* Cu on Si's site near the interface of pseudomorphic Si0.75Ge0.25 on Si(001), 2.0 Å into the Si0.75Ge0.25 from interface 1, at a site bonded to 4 Si, Fermi level at the VBM of Si0.75Ge0.25, against fcc Cu and Si: r2SCAN (remark: one site in one model; not checked against measurements) formation energy, charge state 0 2.26 eV, formation energy, charge state -1 2.34 eV, formation energy, charge state -2 2.86 eV
* amorphous indium-zinc oxide (1:1 In:Zn), O atom (bonded to 3 In and 1 Zn at 2.05 to 2.40 Å), undefected host, quenched structure no. 5: r2SCAN (remark: such values missed their lab check; a learned potential made the glass) ¹⁷O quadrupole coupling C_Q (eQV_zz/h) 3.82 MHz, quadrupole asymmetry parameter η 0.53